Within r²SCAN+rVV10, Bi2ScK3 (Ibam) is found to have a density of 3.93 g/cm³, an energy above competing phases of -30 meV/atom and a cohesive energy of 2.67 eV/atom.
LiYTi2O6 (R3) was studied in r2SCAN meta-GGA, where its density equals 4.07 g/cm³, its energy above competing phases equals 23 meV/atom and its cohesive energy equals 6.55 eV/atom.
Within r2SCAN meta-GGA, niobium sesquioxide (R-3) is found to have a density of 5.69 g/cm³, an energy above competing phases of -24 meV/atom and a cohesive energy of 6.86 eV/atom.
layered LiMoO2 (R-3m) was studied in HSE06 hybrid DFT, where its density equals 6.38 g/cm³.
KAlH4P4O14 (P-1) was studied in r²SCAN+rVV10, where its density equals 2.66 g/cm³, its energy above competing phases equals -14 meV/atom and its cohesive energy equals 5.07 eV/atom.
Within r2SCAN meta-GGA, BeCuTb (Imma) is found to have a density of 8.04 g/cm³, an energy above competing phases of 179 meV/atom and a states at Fermi level of 0.61 per eV per atom.
Mn4KP3 (P4/mmm) was studied in r2SCAN meta-GGA, where its density equals 3.68 g/cm³, its energy above competing phases equals -11 meV/atom and its cohesive energy equals 3.63 eV/atom.
Within r²SCAN+rVV10, VCrLa2O6 (P21/c) is found to have a density of 6.72 g/cm³, an energy above competing phases of 3 meV/atom and a cohesive energy of 6.73 eV/atom.
PtSi2O6 (P-1) was studied in r²SCAN+rVV10, where its density equals 5.20 g/cm³ and its cohesive energy equals 5.80 eV/atom.
Within r2SCAN meta-GGA, Mn3AsTe2 (R-3m) is found to have a density of 6.24 g/cm³, a cohesive energy of 3.30 eV/atom and a states at Fermi level of 0.28 per eV per atom.
Within r2SCAN meta-GGA, NaGe2N3 (Cmc21) is found to have a density of 4.78 g/cm³, an energy above competing phases of -124 meV/atom and a cohesive energy of 4.21 eV/atom.
CuVS2 (P63mc) (no spin) was studied in r2SCAN meta-GGA, where its density equals 4.99 g/cm³ and its cohesive energy equals 4.43 eV/atom.